First-principles data

Crystal, Symmetry, Method, E_f [eV atom⁻¹]
LiY2AsSe2, "P-3m1, No. 164", HSE06 hybrid DFT, -1.86
Na5NpO6, "C2/m, No. 12", DFT (PBE), -2.09